DFT results

## K2CdSiSe4 in I-42m
DD-RSH-CAM results
calculated direct band gap: 4.090 eV

## Ba2GeTe4 in P21/m
DD-r2SCANH results
calculated direct band gap: 1.589 eV